Computed values

When a (001) film of HfNb2Ge (about 8 Å thick (on the ordered crystal's own axes), with V for the outermost Nb) is calculated with vdW-DF-C09, the work function is 3.86 eV.

We ran BEEF-vdW on the (110) facet of cubic intermetallic Sc2IrCo (Fm-3m) (t_film = 6.7 Å) (remark: doubtful) and found that its work function is 4.20 eV.